We ran DFT (PBEsol) on monoclinic As2 Hg1 P2 Zn1 in C2 ((1+1) SL) and found that its N(E) within ~0.4 eV of E_F is 0.087 states/eV per atom.
When Fe2Co4ZnSi in P4/nmm (2 + 2 superlattice) is calculated with DFT (PBEsol), the N(E) within ~0.4 eV of E_F is 0.554 states/eV per atom, the spin polarization ratio near the Fermi energy is -23.04 %, the maximum spin magnetic moment on a single atom is 2.698 μ_B, the magneto-crystalline anisotropy energy per atom (positive values indicate an easy axis) is 0.016 meV/atom, the magnetocrystalline anisotropy energy per unit volume (positive values favor an easy axis) is 0.229 MJ/m³ and the orbital moment of the most magnetic element is 0.052 μ_B.
We ran OFR2 on cubic Ga1 Hf1 Ni1 Pd1 in F-43m and found that its N(E) within ~0.4 eV of E_F is 0.586 states/eV per atom.
When 3R-niobium diselenide is calculated with r²SCAN+D3(BJ), the N(E) within ~0.4 eV of E_F is 0.712 states/eV per atom, the shear modulus (VRH average) is 27.20 GPa, the Hill-averaged Young's modulus is 68.32 GPa, the elastic stiffness coefficient c11 is 155.2 GPa, the elastic stiffness coefficient c12 is 51.72 GPa and the elastic stiffness coefficient c13 is 9.89 GPa.
When trigonal Mo1 Se2 Te2 Ti1 in P3m1 is calculated with DFT-LDA, the N(E) within ~0.4 eV of E_F is 0.503 states/eV per atom.
We ran HSE06 hybrid DFT on rhombohedral Cd3 Co1 Mg2 in R-3m and found that its N(E) within ~0.4 eV of E_F is 0.238 states/eV per atom, its spin polarization ratio near the Fermi energy is -9.12 % and its maximum spin magnetic moment on a single atom is 1.975 μ_B.
We ran WC on L12-ordered CoPt3 and found that its N(E) within ~0.4 eV of E_F is 1.347 states/eV per atom, its spin polarization ratio near the Fermi energy is -43.63 % and its maximum spin magnetic moment on a single atom is 1.939 μ_B. Experiment gives it an ordered moment of 1.64 μB (Cu3Au type, for Co, atomically ordered).
We ran LAK on cubic Fe1 K1 O3 in Pm-3m and found that its N(E) within ~0.4 eV of E_F is 0.381 states/eV per atom, its spin polarization ratio near the Fermi energy is -56.04 % and its maximum spin magnetic moment on a single atom is 3.190 μ_B.
We ran DFT (PBEsol) on orthorhombic B1 C1 Co1 Sc1 in Pmm2 ((3+3) SL) and found that its N(E) within ~0.4 eV of E_F is 0.585 states/eV per atom.
When orthorhombic Pd2 V1 in Immm is calculated with HSE06 hybrid DFT, the N(E) within ~0.4 eV of E_F is 0.590 states/eV per atom.
We ran DFT-LDA on tetragonal cobalt digermanide in I4/mcm and found that its N(E) within ~0.4 eV of E_F is 0.467 states/eV per atom.
When LuScMn2Ru2Si2Ge2 in C222 (1 + 1 superlattice) is calculated with optB88-vdW, the N(E) within ~0.4 eV of E_F is 0.519 states/eV per atom, the spin polarization ratio near the Fermi energy is -5.57 % and the maximum spin magnetic moment on a single atom is 2.620 μ_B.